First-principles data

1. Bi4SSeTe4 (R3m, no. 160): rev-vdW-DF2 volume 32.1 Å³/atom
2. Ta2Ni5Pd5 (Pmmm), -1% uniaxial strain along [010]: BEEF-vdW volume 14.0 Å³/atom
3. TiPd3Au2 (Cmmm): DFT (PBEsol) volume 15.3 Å³/atom
4. Ga2SeS (P2/m, no. 10), -1% uniaxial strain along [010]: DFT (PBEsol) volume 21.0 Å³/atom
5. Y4SeTe5 (C2/m, no. 12): MACE-MPA-0 (machine-learned potential) volume 34.5 Å³/atom
6. TaNb3N4 (C2/m): DFT (PBEsol) volume 10.4 Å³/atom
7. Cd8SSe2Te5 (Pmm2, no. 25): HSE06 hybrid DFT volume 32.3 Å³/atom
8. Sc5Ga3N8 (C222, no. 21): r2SCAN meta-GGA volume 10.8 Å³/atom
9. LaYPt4Ni6 (Immm, no. 71), spins ferromagnetic: DFT (PBEsol) volume 15.4 Å³/atom
10. Au2InGaTe4 (I-42m, no. 121): PET-OMat-S (machine-learned potential) volume 32.9 Å³/atom
11. Pt3CuNi4 (Pmm2): HSE06 hybrid DFT (remark: doubtful) volume 13.2 Å³/atom
12. Ta2MoGe2Si4 (C222, no. 21): r2SCAN meta-GGA volume 14.6 Å³/atom
13. Ga2B5N6P (R3m), +2% biaxial strain in the (0001) plane: r2SCAN meta-GGA volume 8.6 Å³/atom
14. Co2AlInO8 (P-1), spins ferromagnetic: r2SCAN meta-GGA volume 9.7 Å³/atom
15. TiRu4In (F-43m, no. 216): PET-OMat-S (machine-learned potential) volume 15.9 Å³/atom
16. IrCo5Ni (Cmmm, no. 65), +1% biaxial strain in the (100) plane: DFT (PBEsol) volume 11.1 Å³/atom
17. Co2Cu4Al (C2/m, no. 12), -3% biaxial strain in the (001) plane: PET-OMat-S (machine-learned potential) volume 11.5 Å³/atom
18. Hf2CoCu3Al2 (P3m1, no. 156), +1.6% uniaxial strain along [11-20]: r²SCAN+rVV10 volume 14.7 Å³/atom
19. V2Cu3Ni3 (Pmmm, no. 47), +2.4% uniaxial strain along [010]: PET-OMat-S (machine-learned potential) (remark: doubtful: it relaxed to a cell whose proportions differ from the given one's by over 8%) volume 12.1 Å³/atom
20. YBiO4 (I4_1/amd, no. 141), -0.8% biaxial strain in the (001) plane: r2SCAN meta-GGA volume 15.4 Å³/atom
21. Ta2HfS2Se4 (P3m1, no. 156), at 3 GPa: rev-vdW-DF2 volume 21.2 Å³/atom
22. CaRuPb2O6 (R-3), +3% uniaxial strain along [1-100]: DFT (PBEsol) volume 13.7 Å³/atom
23. Hf3TiO8 (I-42m, no. 121): SevenNet-l3i5+D3(BJ) (machine-learned potential) volume 10.8 Å³/atom
24. Ag2CdSiSe4 (Pmn2_1, no. 31): r2SCAN meta-GGA volume 25.7 Å³/atom
25. Co4CuIn3 (P4/mmm, no. 123): r2SCAN meta-GGA volume 14.3 Å³/atom
26. PbGeTeO6 (P312): DFT (PBEsol) volume 13.7 Å³/atom
27. WTiMo2Te8 (Imm2, no. 44): r²SCAN+rVV10 volume 26.1 Å³/atom
28. Ni3GeS4 (Pmm2): DFT (PBEsol) volume 16.3 Å³/atom
29. AlP5N5As (P-6m2, no. 187): rev-vdW-DF2 volume 13.4 Å³/atom
30. Hf2VTe6 (C2/m, no. 12): rev-vdW-DF2 volume 29.2 Å³/atom
31. ZnMn2TiO6 (R3, no. 146), -1.5% biaxial strain in the (0001) plane: DFT (PBEsol) volume 9.7 Å³/atom
32. CaTaO2 (C2/m, no. 12): PET-OMat-S (machine-learned potential) volume 11.9 Å³/atom